First-principles data

We ran rev-vdW-DF2 on the reaction HCHO* → CH2* + O* on Al/Cu-terminated η2-CuAl(001) (axes b < c < a) and found that its transition-state C–O bond length for the bond being broken is 2.33 Å, its imaginary frequency of the transition state (magnitude, rigid slab) is 245 1/cm, its net Bader charge of the adsorbate at the transition state is -2.13 e and its ZPE correction to the forward barrier is -0.10 eV. We ran rev-vdW-DF2 on the CH$_2$OH* → CH$_2$* + OH* step on the Si-terminated ZrSi$_2$(021) slab (bulk axes ordered c < a < b) and found that its transition-state C–O bond length for the bond being broken is 2.13 Å, its imaginary frequency of the transition state (magnitude, rigid slab) is 291 1/cm, its net Bader charge of the adsorbate at the transition state is -1.15 e and its ZPE correction to the forward barrier is -0.12 eV. We ran rev-vdW-DF2 on the reaction CO* → C* + O* on Si-terminated NbSi2(10-12) precovered with 11.7 O per nm² (slab area 1.53 × 10⁻¹⁴ cm² per cell) (remark: the layer has a lower arrangement that the search missed; the surface itself rearranges; may include a further rebuilding of the surface) and found that its transition-state C–O bond length for the bond being broken is 1.80 Å, its imaginary frequency of the transition state (magnitude, rigid slab) is 457 1/cm, its net Bader charge of the adsorbate at the transition state is -2.81 e and its ZPE correction to the forward barrier is -0.05 eV. We ran rev-vdW-DF2 on the elementary step CF$_3$C(O)$_2$CC(CF$_3$)O* + * → CF$_3$C(O)CC(CF$_3$)O* + O* on Ir(100) and found that its transition-state C–O bond length for the bond being broken is 2.51 Å, its imaginary frequency of the transition state (magnitude, rigid slab) is 81 1/cm, its net Bader charge of the adsorbate at the transition state is -1.68 e and its ZPE correction to the forward barrier is -0.04 eV.